Simulation summary

r²SCAN+rVV10 predicts that a surface Mo atom (bonded to O and 10 Mo, and to I of the adsorbate; 1.1 Å below the adsorbate-free surface's top heavy atom; one of 4 alike) beside intact adsorbed HfI4 on O-covered Mo(110) (0.50 ML, threefold sites, 2×1) (coverage 0.89 per nm²) has an interatomic distance between bonded Mo and O atoms of 2.06 Å, a d_min(Mo–Mo) of 2.59 Å, a maximum bond distance r_max(Mo–Mo) of 3.22 Å and a surface–adsorbate Mo–I bond length of 3.20 Å. HSE06-D3(BJ)//r²SCAN+rVV10 predicts that the ligand transfer O* + NbF5 → O-NbF4* + F*, which hands F to a top Al atom (originally bonded to 3 O) on adsorbate-free α-Al2O3(0001) (1.37 nm² cell) (remark: not checked against measurements) has a reactant adsorption energy before reaction (negative means binding) of -4.34 eV and a reaction energy ΔE_r from the isolated reactants to the product of -4.40 eV. RPBE//rev-vdW-DF2 gives SiBrCl3* dissociation to SiCl3* + Br* over Si-terminated TiSi(210) (lattice constants b < c < a) (remark: not checked against measurements) a ΔE_rxn (species adsorbed separately) of -1.25 eV. ωB97X-D3(BJ) gives gaseous NbH(CH3)2Cl2 a magnitude of the dipole moment of 1.85 D.